Calculated properties

Sr₄GeP [P4/mmm, tetragonal]; r2SCAN meta-GGA; free-carrier plasma energy without interband screening 2.30 eV; minimum unscreened ħω_p over polarizations 2.22 eV; lowest-energy plasmon 0.82 eV; transparency window width above the plasmon energy 0.41 eV; solar energy absorption of an opaque layer 71 %; visible light transmittance of a 10 nm film 53 %
YFe(AsO₄)₂ [I4̄m2, tetragonal]; r²SCAN+U; basal-plane hole effective mass 2.9 m_0; hole effective mass along c 5.4 m_0
osmium fluoride OsF₇ [P1̄, triclinic]; HSE06 hybrid DFT; calculated VBM–CBM gap 1.50 eV
iron iridium germanide Fe₂IrGe [F4̄3m, cubic]; r2SCAN meta-GGA; V/N 12.9 Å3/atom
W₂Ni₆Ru intermetallic [C2/m, monoclinic]; r2SCAN meta-GGA; average QTAIM atomic volume of W 13.5 Å^3; average QTAIM atomic volume of Ni 11.1 Å^3; average QTAIM atomic volume of Ru 14.3 Å^3
Sr₂Cu₂Ga₃ intermetallic [C2/m, monoclinic]; r2SCAN meta-GGA; σ_abs/V for a small spherical nanoparticle in water at λ = 400–700 nm 28 μm²/μm³; σ_abs/V for a small spherical nanoparticle in water at λ = 700–1350 nm 5.1 μm²/μm³
ZrSnSe₃S [Pmn2₁, orthorhombic]; r²SCAN+rVV10; electric field gradient Vzz at Zr 5.41 ×10²¹ V/m²; electric field gradient asymmetry η at the zirconium nucleus 0.09; absolute value of the nuclear quadrupole coupling constant of zirconium 23.0 MHz; highest-frequency Zr NQR line 6.90 MHz; electric field gradient Vzz at Sn 6.77 ×10²¹ V/m²; electric field gradient asymmetry η at the tin nucleus 0.02
BaSb₂F₁₂ [P1̄, triclinic]; r²SCAN+rVV10; calculated lowest direct energy gap with spin–orbit effects 5.88 eV
Y₈ZnTe₄S₃ [R3̄m, rhombohedral]; r²SCAN+rVV10; ε2^inter(3 eV) 5.6; ε2^inter(5 eV) 7.9
potassium vanadium chloride K₃VCl₆ [P2₁/c, monoclinic]; r²SCAN+U+rVV10; average electron effective mass 33.00 m_0
CaLaMg₂Ni intermetallic [P4/mmm, tetragonal]; r2SCAN meta-GGA; σ_abs/V for a small spherical nanoparticle in water at λ = 400–700 nm 22 μm²/μm³; σ_abs/V for a small spherical nanoparticle in water at λ = 700–1350 nm 7.5 μm²/μm³
LaPdGa₅ intermetallic [P4/mmm, tetragonal]; r2SCAN meta-GGA; plasma frequency ωp 5.53 eV; root-mean-square Fermi velocity 7.78 ×10⁵ m/s; ρ0λ product 13.1 ×10⁻¹⁶ Ω m²; plasma frequency along the direction where it is lowest 4.64 eV; maximum plasma frequency 5.93 eV; product of resistivity and electron mean free path along the most favourable axis 11.7 ×10⁻¹⁶ Ω m²